Compound	Symmetry	Functional	N(EF) [per eV per atom]
V3CS3	P2_1/m	DFT-r2SCAN	0.24
La2AgZn4Ge3	P-4m2	DFT-r2SCAN	0.20
YRh4In3	R-3m	DFT-r2SCAN	0.43
CaAl2Si2	P6_3/mmc	DFT-r2SCAN	0.15